crystal & symmetry & method & remark & result \\
\hline
Pt2SiGe2 & Cm & PET-OMat-S (machine-learned potential) & - & bulk elastic modulus 88 GPa \\
InAlN2 & P-4m2 & PET-MAD-S 1.6 (machine-learned potential) & doubtful & Tr(κ_L)/3 at room temperature 112.1 W/(m·K); κ_L (⊥ c, 300 K) 126.9 W/(m·K); lattice contribution to the c-axis thermal conductivity at room temperature 82.64 W/(m·K); isotopically pure lattice thermal conductivity κ_pure at room temperature, averaged over x, y and z 113.5 W/(m·K) \\
MgTaNi2 & P4/mmm & PBEsol+DMFT & - & maximum PM-phase persistent d-shell moment 0.057 Bohr magnetons; highest instantaneous on-site magnetic moment of the d electrons 1.014 Bohr magnetons; QP mass enhancement 1.162 \\
MgSn5 & P-62m & TM & - & calculated energy band gap 0.00 eV \\
NaTlS2 & P-6m2 & PBEsol & - & lowest zone-center optical phonon frequency (negative if imaginary) 84.35 cm^-1 \\
NbNiPt & C2/c & PBEsol & - & atomic volume 14.2 A^3/atom \\
MgCd2ZnS4 & R3m & HSE06 & - & atomic volume 23.4 A^3/atom \\
Na3AgBr3I & Cm & PBEsol & - & bulk elastic modulus 16 GPa \\